Simulation summary

compound & space group & theory & result \\
\hline
Ni$_{3}$Zn$_{2}$Ge & P6$_{3}$/mmc & a learned potential, on a structure that the potential relaxed and DFT didn't & volume by a learned potential, on a structure that it relaxed and DFT didn't 12.50 Å³ per atom; formation energy by a learned potential, on a structure that it relaxed and DFT didn't -0.249 eV per atom; energy above rivals by a learned potential, on a structure that it relaxed and DFT didn't 62 meV per atom \\
SrPbCu4O4 & P-1 & r2SCAN+U & shear modulus 17 GPa; Young's modulus 47 GPa \\
CdZn3BiSb7 & P21 & HSE06 & calculated band gap 1.0 eV \\
Be$_{2}$PN$_{3}$ & Cmc2$_{1}$ & HSE06 & calculated band gap 6.3 eV \\